Zinc at the silicon position in 4H-CSi [P63mc, No. 186] (4H, Si(h) site, neutral charge state, 2 unpaired electrons, defect concentration 1×10²⁰ cm⁻³, directionally averaged) was studied in HSE06 (partly with r2SCAN force constants) + T-matrix and Boltzmann transport (remark: the same calculation in r2SCAN missed its lab check; leaves out scattering by the defect's spin or reorientation; rough, as its electronic state depends on the k-points), where its relative reduction in κph (300 K) equals 64 % and its additional thermal resistivity at 300 K equals 3.8 m K/kW.